Calculated properties

According to optB88-vdW, a neutral Te-on-Ge antisite in hexagonal GeSb2Te4 (R-3m) (28-atom cell, from the pure elements) has a formation energy of 0.3 eV.